First-principles data

ordered GeSe0.5S0.5, two-dimensional (2D) nanosheet by MS2 -> ionization potential 4.80 eV
Hf2ZrS2Se4 in Cm, sheet, 1 layer by PBE+D3(BJ) -> ionization potential 5.63 eV
zinc-blende gallium arsenide (110) surface in F-43m, film thickness 8.1 Å by DFT-PBEsol -> ionization potential 4.94 eV [expt.: ionisation energy = 5.47 eV (single crystal, (110) face, cleaved surface, photoelectric yield spectra)]
Hf3S5Te in R3, sheet, 2 layers by DFT (LDA) (remark: doubtful) -> ionization potential 5.86 eV